Q: What does r2SCAN+rVV10 give for Br$_2$HgTl$_2$ (space group P2$_1$/m)?
A: The centre of gravity of the occupied Br 4p states with respect to the top of the valence band is -2.48 eV.

Q: What does r2SCAN+rVV10 shifted to the HSE06 gap give for C$_6$H$_2$CdN$_2$O$_4$ (space group P2$_1$/c)?
A: The direct absorption edge (α = 1 μm⁻¹) is 3.83 eV, the theoretical E$_{onset}$ − E$_g$ is 0.21 eV, the direct absorption edge (α = 10 μm⁻¹) is 4.06 eV, the direct absorption coefficient at 589 nm is 0.00 per μm and the ideal solar conversion efficiency of a 0.5 micron thick PV cell without phonon-assisted absorption is 0.2 %.